When monoclinic Ag2MgGeSeTe3 in Cm is calculated with DFT-r2SCAN, the average distance from the Mg site to its 4 nearest neighbors is 2.789 angstrom.
When monoclinic Mg3CdSSeTe2 in Cm is calculated with DFT-r2SCAN, the average distance from the Mg site to its 4 nearest neighbors is 2.657 angstrom.
When monoclinic CaY3Pt4Mg2 in C2 is calculated with DFT-r2SCAN, the average distance from the Mg site to its 4 nearest neighbors is 2.688 angstrom.
When CdMgSSe in Cm is calculated with DFT-r2SCAN, the average distance from the Mg site to its 4 nearest neighbors is 2.515 angstrom.
When monoclinic Mg2HgSeTe2 in Cm is calculated with DFT-HSE06, the average distance from the Mg site to its 4 nearest neighbors is 2.721 angstrom.
We ran DFT-r2SCAN on monoclinic Mg4SSe3 in Cm and found that its average distance from the Mg site to its 4 nearest neighbors is 2.545 angstrom.
We ran DFT-r2SCAN on monoclinic Mg3Zn2STe4 in Cm and found that its average distance from the Mg site to its 4 nearest neighbors is 2.710 angstrom.
When monoclinic Sr2MgTeO6 in C2/m is calculated with DFT-r2SCAN, the average distance from the Mg site to its 4 nearest neighbors is 2.066 angstrom.